Simulation summary

Task: estimate the HSE result for the W_Si defect in 4H-SiC (P63mc) (4H polytype, charge -1, spin 3/2, on the hexagonal site of Si, about C3v symmetry, nucleus: Si with 4 C at 1.85 to 1.90 Å, 3.05 Å from the atom with the most spin, mean of 3 alike).
Answer: ∫(ρ↑ − ρ↓) dV over the atom's Voronoi cell 0.080 electrons, s contribution to the site's PAW-sphere spin magnetisation 0.008 electrons, PAW-sphere p spin population of the atom 0.011 electrons and atomic d spin population ρd (PAW sphere) 0.013 electrons

Task: estimate the r2SCAN on HSE06 geometries result for the Pt_Si–F_i complex in c-Si (charge 0, spin 1/2, about Cs symmetry, nucleus: Pt with 4 Si at 2.25 to 2.35 Å, part of the defect and with the most spin) (remark: sensitive to the k-mesh).
Answer: ∫(ρ↑ − ρ↓) dV over the atom's Voronoi cell 0.188 electrons